First-principles data

With r2SCAN+U, we obtain for the (121) surface of TmCoO3 (space group Pnma) (no spin) a surface formation energy of 1.90 J/m².

With r2SCAN+rVV10, we obtain for the (110) surface plane of anti-K2NiF4-type Ba4As2O a surface formation energy of 0.56 J/m².

Calculations on the (011) surface plane of triclinic ZrTi2O6 (space group P1, No. 1) with r2SCAN+U yield a surface formation energy of 1.23 J/m².

Calculations on the (110) surface plane of orthorhombic Ta3Al2Si4 (space group Fddd, No. 70) with DFT-r2SCAN yield a surface formation energy of 2.17 J/m².